Calculated properties

## Cu1 In3 Sr1 (I4mm)
HSE06 hybrid DFT results
K0: 48 GPa

## Al2 Ga1 N4 Sc1 (Pm), Pm order with 62% unlike pairs
GW (G0W0 from HSE06) results
theoretical band gap Eg: 4.94 eV

## C12H10Cl2CdN2O4 (P-1)
HSE06+D3(BJ) results
remark: doubtful
direction-averaged hole mass mh (harmonic mean): 1.695 mₑ

## Co6 Rh1 Ru3 (P3m1), +3% uniaxial strain along [1-100]
DFT (PBEsol) results
remark: doubtful
magnetic moment per atom: 0.77 μB/atom